Computed values

## dimerized Si(100)-(2×1) surface saturated with one H atom per dimer atom, reaction AcOH → OAc* + H* (by O-H scission, opening one of the surface's Si-Si bonds; AcOH = acetic acid), 1.18 nm² cell, gas at 10 Pa
transition-state theory on HSE06-D3(BJ)//r2SCAN+rVV10 results
remark: r2SCAN+rVV10 missed its lab check on sticking probabilities; with estimated vibrations
log10 of net reaction events per site per second at 150 °C, disregarding competing reactions: -13.7
log10 of net reaction events per site per second at 250 °C, disregarding competing reactions: -11.0
log10 of net reaction events per site per second at 350 °C, disregarding competing reactions: -9.2
log10 of net reaction events per site per second at 450 °C, disregarding competing reactions: -8.5

## rhombohedral aluminum trifluoride, Coᵢ, with the pure elements as reservoirs
r2SCAN with HSE06 band edges results
remark: a lower state may be missing; not checked against measurements
formation energy with the Fermi level at midgap: 2.99 eV
favored charge state for the Fermi level at the gap center: 1 e

## Bi (R-3m), cleavage on the (0001) plane, A7 structure, cut between atomic planes 2.53 Å apart
PBEsol on rescaled r2SCAN geometries results
remark: not checked against measurements
relaxed work of separation W_sep in the 1×1 surface cell (both surfaces combined): 0.547 J m⁻²
unrelaxed cleavage energy (total for both faces): 0.545 J m⁻²
rigid-block cohesive strength estimated at the separation of maximum traction in r2SCAN: 3.10 GPa

## the gas-phase reaction Si(OCH3)3(CH2CH2CH3) + HOSiH2OSiH2OH → Si(OCH3)2(CH2CH2CH3)(OSiH2OSiH2OH) + CH3OH, second reactant: a molecular model of a pair of neighbouring silanols; surface modeled: silica
ωB97X-D3(BJ) results
298 K reaction entropy at 1 bar: -41.5 J/(mol K)
ZPE contribution to the enthalpy of reaction: 3.5 kJ mol⁻¹

## surface-fluorinated α-Al₂O₃(0001), 15.3 F nm⁻², ligand transfer F* + SiCl4 → Cl* + SiFCl3, which hands Cl to a top Al atom (originally bonded to 3 O and 3 F), 1.37 nm² cell
r2SCAN+rVV10 results
remark: this method missed its lab check on barriers; a higher saddle may lie on the way; a surface atom is also pulled from its site
energy barrier from the adsorbed state: 3.19 eV
TS energy relative to separated reactants: 2.87 eV
E_a,rev (from the adsorbed products): 1.01 eV
overall activation barrier including product desorption (maximum energy increase from any state to a subsequent one): 3.19 eV

## aqueous [Ce(HO2)2(OH)(H2O)3], capped trigonal prismatic, doublet, ligand bound by 2 O and 1 OH, protonated at O and coordinated O; ligand, in any protonation state: peroxide
B3LYP-D4/C-PCM with 12 explicit outer waters results
Ce–O(ligand) distance (mean): 2.439 Å
mean bond length from Ce to the ligand's OH: 2.573 Å
average Ce–O distance to the hydroxo ligands: 2.342 Å
average Ce–O_w bond distance: 2.610 Å
no. of H-bonds donated to outer H₂O: 8
number of hydrogen bonds accepted from outer-sphere water molecules: 8

## gas-phase dissociative ionization e⁻ + Rh(MeCp)(CO) → Rh(MeCp) + CO⁺ + 2 e⁻
PBE0-D3(BJ)//ωB97X-D3(BJ) results
remark: not checked against measurements; a ground state's spin is unsure
reaction threshold energy from thermochemistry at 0 K: 16.09 eV

## gaseous Ta(NtBu)F3, name: (tert-butylimido)trifluorotantalum
ωB97M-V//ωB97X-D3(BJ) results
N(2p) character of the hole left by vertical ionisation: 53 %
Ta(5d) character of the hole left by vertical ionisation: 18 %
C(2p) character of the hole left by vertical ionisation: 16 %
F(2p) character of the hole left by vertical ionisation: 6 %
r_rms of the orbital vacated on vertical ionisation: 1.7 Å

## a Ga vacancy with added 3 H near the interface of amorphous SiO2 on amorphous InGaZnO4 (model 2), 2.4 Å into the amorphous InGaZnO4 from interface 1
TASK results
remark: one site in one model; the glass itself may hold the carrier; includes a wider rearrangement of the stack; an unsure charge correction; the same calculation in HSE06 missed its lab check
E(+4/0) − E_V, with E_V of amorphous InGaZnO₄: 0.14 eV

## gaseous Sn(OMe), name: methoxotin
binary-encounter-Bethe (BEB) theory on Hartree-Fock orbitals with an ωB97M-V threshold results
remark: not checked against measurements
8 eV total electron ionisation (EI) cross-section: 0.406 Å²
10 eV total electron ionisation (EI) cross-section: 0.986 Å²
12 eV total electron ionisation (EI) cross-section: 1.60 Å²
15 eV total electron ionisation (EI) cross-section: 2.73 Å²
20 eV total electron ionisation (EI) cross-section: 4.55 Å²
30 eV total electron ionisation (EI) cross-section: 6.94 Å²

## splitting of SiCl₂(CH₃)₂* into co-products SiCl₂CH₃* and CH₃* on the (111) face of iridium
optB88-vdW//rev-vdW-DF2 results
remark: the same calculation in rev-vdW-DF2 missed its lab check; a lower path, on which other bonds change too, may exist; further bonds break past the saddle
forward barrier E_a,fwd, referenced to the adsorbed reactant: 1.23 eV
energy of the activated complex relative to the reactant in the gas phase: 0.57 eV

## the reaction Hf(N(CH3)2)2(NH3)* → Hf(N(CH3)2)2(NH2)* + H* on Hf/N-terminated HfN(100)
harmonic transition-state theory on optB88-vdW//rev-vdW-DF2 results
remark: the same calculation in rev-vdW-DF2 missed its lab check on barriers; the program warned about an electronic state; the barrier may be too low, as DFT didn't follow the whole path
200 °C forward rate constant, log10(k/s⁻¹): 8.1
300 °C forward rate constant, log10(k/s⁻¹): 8.8
400 °C forward rate constant, log10(k/s⁻¹): 9.2
log10 of the backward rate constant in site⁻¹ s⁻¹ at 300 °C and unit coverages: 0.8

## Si–C bond hydrolysis of the low-k SiCOH model cluster Si(CH₃)₃-CH₃ in liquid water, 3 further explicit waters, in pure water, dissociative path
LC-ωPBE-D3(BJ)/SMD//B3LYP-D4 results
remark: this method missed its lab check
complexation free energy at 25 °C (reactant complex minus separated reactants): 21.4 kJ mol⁻¹
Gibbs energy of the first transition state relative to the separated reactants (Si-C breaks and H transfer, 25 °C): 219.4 kJ/mol
free energy of the bond-cleaved intermediate (no replacement group bound) with respect to the isolated reactants at 25 °C: 212.4 kJ mol⁻¹
product-complex free energy at 25 °C, referenced to the free reactants: -71.6 kJ mol⁻¹

## free-standing (010) slab of monoclinic (P21/c) Hf₀.₅Zr₀.₅O₂ with 12 cation layers, Hf and Zr in alternate planes, bare
r2SCAN+rVV10 results
remark: not checked against measurements
γ_surf (mean of both faces): 1.71 J m⁻²
ΔE_tot w.r.t. the bulk P21/c phase: 236.3 meV per cation
size of the vacuum-level shift from one face to the other: 0.08 eV

## clean NiSi(010) (Pnma setting, b the shortest axis), C atom (in C4F5; bonded to 2 F and C) of reacted hexafluorobutadiene (split into C4F5 (on Ni and Si) and F (on Si)), coverage 0.89 per nm²
RPBE ΔSCF on r2SCAN+rVV10 geometries results
remark: not checked against measurements; the thin slab distorts; the surface is metastable, as it has a lower form; other products may be lower
chemical shift of the carbon 1s binding energy relative to C with 2 F and one C as neighbours in C₄F₆ vapour after adding the work function of the surface without adsorbate: -3.96 eV

## CH₃C(CH₂)OH adsorbed on the Al/Co-terminated CoAl(110) surface
detailed balance with unit sticking on r2SCAN+rVV10//rev-vdW-DF2 results
remark: the same calculation in rev-vdW-DF2 missed its lab check on binding energies; the slab's lower magnetic state isn't used
log₁₀ of the desorption rate coefficient in s⁻¹ at 200 °C: -1.4
log₁₀ of the desorption rate coefficient in s⁻¹ at 300 °C: 2.1
log₁₀ of the desorption rate coefficient in s⁻¹ at 400 °C: 4.5